Calculated properties

r2SCAN gives LiPd$_2$Sn in Fm$\bar{3}$m (r2SCAN structure) (remark: the lattice has imaginary phonons at 295 K in one or more functionals) a mean Fermi velocity v$_F$ of 9.80 ×10⁵ m/s.